Simulation summary

r2SCAN run on indium zinc oxide (amorphous, 5 In per 1 Zn), In atom (bonded to 5 O; 3.37 Å from the defect) at an O vacancy holding one H (charge +1; as H on metal; the missing O was bonded to 2 In and 1 Zn; nearest metals Zn at 1.9 Å, In at 2.2 Å, In at 2.5 Å, Zn at 3.2 Å and In at 3.2 Å) (remark: such values missed their lab check, which had only other elements; a learned potential made the glass) finished: nuclear quadrupole interaction constant C_Q(¹¹⁵In) = -217 MHz, asymmetry parameter of the nuclear quadrupole interaction = 0.72
HSE06 on r2SCAN geometries run on amorphous In-Ga-Zn oxide (In:Ga:Zn = 1:1:4), In atom (bonded to 5 O at 2.09 to 2.21 Å), defect-free, quenched sample 5 (remark: such values missed their lab check, which had only other elements; a learned potential made the glass) finished: nuclear quadrupole interaction constant C_Q(¹¹⁵In) = 267 MHz
LAK on r2SCAN geometries run on non-crystalline In2O3, In atom (neighbours O at 2.14, 2.15, 2.16, 2.18 and 2.34 Å; H at 1.96 Å; nearest metal In at 3.25 Å; 1.96 Å from the defect) at an O vacancy holding two H (charge +2; as one H on metal and a hydroxyl; the missing O was bonded to 4 In; nearest metals In at 2.1 Å, In at 2.1 Å, In at 2.4 Å, In at 2.6 Å and In at 3.5 Å) (remark: such values missed their lab check, which had only other elements; a learned potential made the glass) finished: nuclear quadrupole interaction constant C_Q(¹¹⁵In) = 136 MHz, asymmetry parameter of the nuclear quadrupole interaction = 0.50
r2SCAN run on amorphous In-Ga-Zn-O (In:Ga:Zn = 3:2:1), In atom (bonded to 6 O; 3.59 Å from the defect) at an O vacancy holding one H (charge +1; as H on metal; the missing O was bonded to 2 In and 1 Ga; nearest metals Ga at 1.8 Å, In at 2.2 Å, In at 2.3 Å, In at 3.6 Å and Ga at 3.7 Å) (remark: such values missed their lab check, which had only other elements; a learned potential made the glass) finished: nuclear quadrupole interaction constant C_Q(¹¹⁵In) = -208 MHz, asymmetry parameter of the nuclear quadrupole interaction = 0.20
r2SCAN run on indium gallium oxide (amorphous, 3 In per 1 Ga), In atom (bonded to 5 O and 1 H; to 5 O without the defect; 1.88 Å from the defect) at interstitial H (charge -1; as H on metal; nearest metals In at 1.8 Å, In at 1.9 Å, In at 3.0 Å, In at 3.1 Å and In at 3.1 Å) (remark: such values missed their lab check, which had only other elements; a learned potential made the glass; usually not the lowest form at this charge) finished: nuclear quadrupole interaction constant C_Q(¹¹⁵In) = -237 MHz, asymmetry parameter of the nuclear quadrupole interaction = 0.21
LAK on r2SCAN geometries run on indium gallium oxide (amorphous, 2 In per 1 Ga), In atom (bonded to 6 O; 3.67 Å from the defect) (the higher in coupling of 2 such) at an O vacancy (charge 0; the missing O was bonded to 2 In and 1 Ga; nearest metals In at 1.6 Å, Ga at 1.7 Å, In at 2.6 Å, In at 3.3 Å and In at 3.6 Å) (remark: such values missed their lab check, which had only other elements; a learned potential made the glass) finished: nuclear quadrupole interaction constant C_Q(¹¹⁵In) = 420 MHz
r2SCAN run on amorphous In-Zn oxide (In:Zn = 2:1), In atom (bonded to 6 O at 2.05 to 2.38 Å), defect-free, quenched sample 3 (remark: such values missed their lab check, which had only other elements; a learned potential made the glass) finished: nuclear quadrupole interaction constant C_Q(¹¹⁵In) = 200 MHz, asymmetry parameter of the nuclear quadrupole interaction = 0.69
HSE06 on r2SCAN geometries run on amorphous In-Ga-Zn-O (In:Ga:Zn = 3:1:1), In atom (bonded to 5 O at 2.09 to 2.20 Å), quenched sample no. 6, free of defects (remark: such values missed their lab check, which had only other elements; a learned potential made the glass) finished: nuclear quadrupole interaction constant C_Q(¹¹⁵In) = 317 MHz
LAK on r2SCAN geometries run on amorphous In-Ga-Zn-O (In:Ga:Zn = 1:4:1), In atom (bonded to 5 O; 3.93 Å from the defect) at an O vacancy (charge 0; the missing O was bonded to 3 Ga; nearest metals Ga at 1.5 Å, Ga at 1.7 Å, Ga at 2.5 Å, Ga at 3.3 Å and Ga at 3.5 Å) (remark: such values missed their lab check, which had only other elements; a learned potential made the glass) finished: nuclear quadrupole interaction constant C_Q(¹¹⁵In) = 113 MHz
r2SCAN run on amorphous In-Ga-Zn oxide (In:Ga:Zn = 10:1:1), In atom (bonded to 5 O; 3.15 Å from the defect) at an O vacancy holding two H (charge 0; as two H on metals; the missing O was bonded to 2 In and 1 Ga; nearest metals In at 1.8 Å, In at 2.1 Å, Ga at 2.9 Å, In at 3.2 Å and In at 3.5 Å) (remark: such values missed their lab check, which had only other elements; a learned potential made the glass) finished: nuclear quadrupole interaction constant C_Q(¹¹⁵In) = -250 MHz, asymmetry parameter of the nuclear quadrupole interaction = 0.18
LAK on r2SCAN geometries run on amorphous In-Ga-Zn oxide (In:Ga:Zn = 4:1:1), In atom (bonded to 5 O; 3.57 Å from the defect) at an O vacancy with one H 3.5 Å away (charge -1; as H on metal; the missing O was bonded to 2 In and 1 Ga; the metals nearest to the vacant site are In at 1.7 Å, In at 1.8 Å, In at 2.1 Å, In at 3.0 Å and In at 3.6 Å) (remark: such values missed their lab check, which had only other elements; a learned potential made the glass; it may ionize in a larger cell; metals trap two of the electrons, and in HSE06 such forms are almost never as stable as charge +1) finished: nuclear quadrupole interaction constant C_Q(¹¹⁵In) = 207 MHz
r2SCAN run on indium zinc oxide (amorphous, 1 In per 3 Zn), In atom (bonded to 6 O at 2.10 to 2.52 Å), quenched sample no. 5, free of defects (remark: such values missed their lab check, which had only other elements; a learned potential made the glass) finished: nuclear quadrupole interaction constant C_Q(¹¹⁵In) = 115 MHz, asymmetry parameter of the nuclear quadrupole interaction = 0.79